Calculated properties

(101) surface of α-cristobalite SiO$_2$ with a single-silanol density of 4.9 nm⁻², C atom (in a molecule with no bond to the surface; bonded to 3 H and C; one of 3 alike) of intact adsorbed dicobalt hexacarbonyl tert-butylacetylene, adsorption density 0.61 nm⁻²; r2SCAN ΔSCF on r2SCAN+rVV10 geometries (remark: not checked against measurements); core-level C 1s binding-energy shift (relative to C bonded to 3 H and C in gaseous CCTBA): -0.64 eV; initial-state part of the C 1s shift (relative to C bonded to 3 H and C in gaseous CCTBA): -0.04 eV; final-state (screening) part of the C 1s shift (relative to C bonded to 3 H and C in gaseous CCTBA): -0.60 eV